[r2SCAN+rVV10 with HSE06 band edges] cubic BaSnO3(100)/trigonal BaMg2Sb2(0001) interface: valence offset (film less substrate) = -2.91 eV, conduction offset (film less substrate) = -1.49 eV
[r2SCAN+rVV10] I-42d ZnSiAs2(110) on Fd-3m Si(110) (remark: not checked against measurements): valence offset (film less substrate) = -0.14 eV, conduction offset (film less substrate) = 0.44 eV
[r2SCAN+rVV10] Pbca HfO2(001) on Fm-3m Ni(100) (remark: an idealized interface; this method failed its lab check): inverse interface capacitance with frozen ions = -0.7 m²/F, added equivalent oxide thickness with frozen ions = -0.2 Å
[HSE06 + spin-orbit coupling] GaAsP (P fraction 0.0625)/InAlAs (In fraction 0.0625) heterojunction on GaAs(001): electron barrier from the first layer into the second = 0.085 eV, hole barrier from the first layer into the second = 0.483 eV, calculated first layer's gap = 1.354 eV, calculated second layer's gap = 1.923 eV